Computed values

adsorbate-free In0.5Ga0.5As(110), recoil ejection of In from the surface, one trajectory with 6.059 eV imparted along the outward normal to In lying 0.71 Å below the uppermost atom and held to the surface by 3 In-As bonds, 1.46 nm² surface cell at 0 K by r2SCAN molecular dynamics => peak magnitude of the restoring force acting on the In recoil 2.15 eV/Å, indium height increase Δh at peak force 0.97 Å, θ_exit (from the surface normal, as the In comes clear) 5 °, E_kin,∥(In) on clearing the surface 0.01 eV, slab KE as In clears the surface 0.69 eV, largest displacement of any substrate atom when the indium atom breaks free of the surface 0.68 Å